PET-OMat-S (machine-learned potential) predicts that a (11-20)-oriented surface of MnFe3 (P-6m2, No. 187) (d_slab = 7.3 Å) has a specific surface energy of 2.79 J m⁻². SevenNet-l3i5 (machine-learned potential) predicts that a (10-10)-oriented surface of hexagonal Pd2Ge (d_slab = 11.5 Å) has a specific surface energy of 0.98 J m⁻². PBE predicts that the (11-20) surface of Ga2AlSb3 (P3m1) (6.6 Å film) has a specific surface energy of 0.50 J m⁻². PBEsol predicts that a (010)-oriented surface of Pb3Sn2S5 (C2/m, No. 12) (d_slab = 8.8 Å) has a specific surface energy of 0.32 J m⁻². r²SCAN+rVV10 predicts that a (100)-oriented surface of CaPd2As2 (I4/mmm, No. 139) (d_slab = 4.3 Å) (remark: doubtful: it includes the strain energy of another functional's geometry) has a specific surface energy of 0.97 J m⁻². LDA predicts that the (110) surface of PtAl (P4/mmm) (13.5 Å film) (remark: doubtful: it includes the strain energy of another functional's geometry) has a specific surface energy of 1.28 J m⁻². CHGNet 0.3.0 (machine-learned potential) predicts that a (11-20)-oriented surface of RbLaO2 (R-3m, No. 166) (d_slab = 5.6 Å) has a specific surface energy of 0.64 J m⁻². SevenNet-l3i5 (machine-learned potential) predicts that a (11-20)-oriented surface of Ga2NP (R3m, No. 160) (d_slab = 7.1 Å) has a specific surface energy of 0.35 J m⁻².